DFT results

At the r2SCAN ΔSCF on r2SCAN+rVV10 geometries level, a surface Hf atom (bonded to 4 O and 2 F, and to C of the adsorbate; 1.0 Å below the adsorbate-free surface's top heavy atom) beside intact adsorbed Ru(EtCp)2 on F-terminated monoclinic HfO2(001) (7.6 bridging F/nm²) (adsorbate coverage of 0.95 per nm²) (remark: its lab check passed, but had no case like this; one of several forms of this termination; the surface is metastable, as it has a lower form; less sure for a transition metal in a compound) shows an initial-state contribution to the Hf 4f7/2 core-level shift relative to the substrate peak of -0.03 eV.